DFT-PBEsol gives hexagonal Cu6AuAl (space group P-6m2, hexagonal) (remark: without LO-TO splitting) a top optical phonon of 279 cm-1.

DFT (r2SCAN) predicts that YInO2S (space group P4mm) (remark: without LO-TO splitting) has a top optical phonon of 560 cm-1.

DFT (r2SCAN) gives monoclinic WO3 (space group P2_1/c, monoclinic) (remark: doubtful: this method may have relaxed the cell to another structure than the given one; without LO-TO splitting) a top optical phonon of 1080 cm-1.

DFT (r2SCAN) predicts that GeSSe (space group Cc) (remark: without LO-TO splitting) has a top optical phonon of 384 cm-1.

DFT-PBEsol gives tetragonal HfZrTa2Ge2 (space group I4mm, tetragonal) (uniaxially strained by +0.5% along [110]) (remark: without LO-TO splitting) a top optical phonon of 242 cm-1.

DFT (r2SCAN) predicts that rhombohedral Ba2NiCd (space group R3m, rhombohedral) (remark: without LO-TO splitting) has a top optical phonon of 145 cm-1.

DFT (r2SCAN) predicts that monoclinic ZnGaAlS2O2 (space group C2, monoclinic) (remark: without LO-TO splitting) has a top optical phonon of 705 cm-1.

hybrid DFT (HSE06) gives tetragonal BSi2As (space group I-42d, tetragonal) (biaxial ε∥ = +1%, (100) plane) (remark: without LO-TO splitting) a top optical phonon of 758 cm-1.

SevenNet-0+D3(BJ) (machine-learned potential) gives Li2H4O2BrI (space group Pmm2) (remark: without LO-TO splitting) a top optical phonon of 3404 cm-1.

CHGNet 0.3.0 (machine-learned potential) gives monoclinic Ta2Li (space group P2_1/m, monoclinic) (20 GPa) (remark: without LO-TO splitting) a top optical phonon of 427 cm-1.

DFT (r2SCAN) predicts that tetragonal LaHfCu2 (space group P4/mmm, tetragonal) (remark: without LO-TO splitting) has a top optical phonon of 164 cm-1.

DFT-PBEsol gives ScGaN2 (space group Cm) (+2% uniaxial strain along [010]) (remark: without LO-TO splitting) a top optical phonon of 689 cm-1.

DFT-PBEsol predicts that monoclinic PdPtAuCu2 (space group Cm, monoclinic) (5 GPa) (remark: without LO-TO splitting) has a top optical phonon of 225 cm-1.

PET-MAD-S 1.6 (machine-learned potential) gives RbLiZrF6 (space group P312) (remark: without LO-TO splitting) a top optical phonon of 569 cm-1.

DFT-PBEsol gives orthorhombic Cd5S2Te3 (space group Imm2, orthorhombic) (remark: without LO-TO splitting) a top optical phonon of 264 cm-1.

SevenNet-l3i5 (machine-learned potential) predicts that trigonal SnPbSi (space group P3m1, trigonal) (lattice parameters set to SnGeSi values) (remark: without LO-TO splitting) has a top optical phonon of 526 cm-1.